At the DD-PBE0 on HSE06 geometries level, Mg incorporated on the Al sublattice adjacent to a N monovacancy (MgAl–VN) in aluminum nitride (charge +1, spin 1/2, about Cs symmetry, nucleus: Al with 4 N at 1.86 to 1.92 Å, 2.97 Å from the atom with the most spin, mean of 2 alike) (remark: rough, as it's sensitive to the k-mesh; the isotropic part lacks core polarization) shows a ²⁷Al isotropic hyperfine coupling constant of 9.18 MHz and an axial part b of the aluminum-27 hyperfine interaction (A∥ = A_iso + 2b) of 0.64 MHz.
According to HSE06, Zn incorporated on the Al sublattice adjacent to an O monovacancy (ZnAl–VO) in corundum (alumina) (charge 0, spin 1/2, about C1 symmetry, nucleus: Al with 5 O at 1.79 to 1.98 Å, 2.79 Å from the atom with the most spin) (remark: the isotropic part lacks core polarization) has a ²⁷Al isotropic hyperfine coupling constant of 22.7 MHz and an axial part b of the aluminum-27 hyperfine interaction (A∥ = A_iso + 2b) of 4.96 MHz.